trigonal Al3NPAs (P3m1) | r2SCAN | E_form: -0.68 eV per atom
orthorhombic Fe3Co6InAl2 (Immm) | MACE-MPA-0 (machine-learned potential) | E_form: -0.20 eV per atom
LuCuAsI (P3m1) | PBEsol | E_form: -0.55 eV per atom
cubic perovskite lead titanate, starting from the Pm-3m structure | WC (remark: doubtful: it includes the strain energy of another functional's geometry) | E_form: -2.37 eV per atom [experiment: PbTiO3 (macedonite, P4mm): formation enthalpy -1198.7 kJ/mol (298.15 K)]
T′-La2PdO4 (I4/mmm) | PBE (remark: doubtful: it includes the strain energy of another functional's geometry) | E_form: -2.60 eV per atom
monoclinic InGaAlSb3 (Cm) | PET-MAD-S 1.6 (machine-learned potential) | E_form: -0.24 eV per atom
orthorhombic CdPb5S6 (Cmm2) | rev-vdW-DF2 | E_form: -0.53 eV per atom
monoclinic hafnium oxide | PBE (remark: doubtful: it includes the strain energy of another functional's geometry) | E_form: -3.53 eV per atom [experiment: formation enthalpy -1145 kJ/mol, or -3.956 eV/atom (monoclinic)]
rhombohedral Hf2Nb2MoC5 (R-3m) | AM05 (remark: doubtful: it includes the strain energy of another functional's geometry) | E_form: -0.61 eV per atom
wurtzite SiGe (P63mc) | r2SCAN | E_form: 0.04 eV per atom
monoclinic ZnSnSi2O7 (C2) | PBE | E_form: -2.17 eV per atom
BaSrTi2O6 (Imm2) | BLYP | E_form: -3.47 eV per atom
monoclinic Fe5Co3B4 (Cm) | MACE-MPA-0 (machine-learned potential) | E_form: -0.30 eV per atom
Ge5Sn7 (Cm) | r2SCAN (remark: doubtful: it includes the strain energy of another functional's geometry) | E_form: 0.08 eV per atom
tetragonal Co2NiFe (I4/mmm) | LDA (remark: doubtful: it includes the strain energy of another functional's geometry) | E_form: 0.02 eV per atom
hexagonal Al2SeS (P-6m2) | PET-OMat-S+D3(BJ) (machine-learned potential) | E_form: -0.77 eV per atom
tetragonal Zr2Ag (I4/mmm) | MACE-MPA-0 (machine-learned potential) | E_form: -0.11 eV per atom
monoclinic RuNiSi2 (P21) | RPBE (remark: doubtful: it includes the strain energy of another functional's geometry) | E_form: -0.55 eV per atom
trigonal SnWS4 (P3m1) | PET-OMat-S (machine-learned potential) (remark: doubtful: it includes the strain energy of another functional's geometry) | E_form: -0.34 eV per atom
MnGaAlTe4, atomically thin sheet | PBEsol (remark: doubtful: it includes the strain energy of another functional's geometry) | E_form: -0.10 eV per atom
hexagonal Pb5HgS6 (P-6m2) | r2SCAN | E_form: -0.47 eV per atom
tetragonal Pt8In2As (P4/mmm) | PET-OMAD-S (machine-learned potential) | E_form: -0.34 eV per atom
orthorhombic La2ScNbO7 (Ama2) | LDA | E_form: -3.69 eV per atom
W3MoO12 (Cm) | r2SCAN | E_form: -2.26 eV per atom
jadeite (NaAlSi2O6) (C2/c) | SCAN (remark: doubtful: it includes the strain energy of another functional's geometry) | E_form: -3.08 eV per atom [experiment: formation enthalpy -3020 kJ/mol (jadeite, 298 K)]
TaPtTe4 (P2/m) | optB88-vdW | E_form: -0.21 eV per atom
tetragonal Sn2GeSiO8 (I-4) | SevenNet-0 (machine-learned potential) | E_form: -1.81 eV per atom
orthorhombic PbGe2Se3 (Immm) | PBEsol | E_form: -0.30 eV per atom
trigonal In2GaN3 (P3m1) | AM05 (remark: doubtful: it includes the strain energy of another functional's geometry) | E_form: -0.19 eV per atom
cubic LaTiPt2 (Fm-3m) | r2SCAN (remark: not the ground state) | E_form: -0.72 eV per atom
orthorhombic RuCu (Cmmm) | PBEsol | E_form: 0.42 eV per atom
InAl3C3 (P-6m2) | PBE+D3+SOC (remark: doubtful: it includes the strain energy of another functional's geometry) | E_form: 0.28 eV per atom